Calculated properties

wurtzite OZn (P63mc), substitutional vanadium impurity at the Zn site, charge +1, spin 1, about C3v symmetry, nucleus: Zn with 4 O at 1.95 to 2.02 Å, 3.27 Å from the atom with the most spin, mean of 6 alike by r²SCAN on HSE06 geometries (remark: the isotropic part lacks core polarization) -> isotropic ⁶⁷Zn hyperfine coupling a 4.00 MHz, axial ⁶⁷Zn hyperfine coupling b (A∥ = a + 2b) 0.20 MHz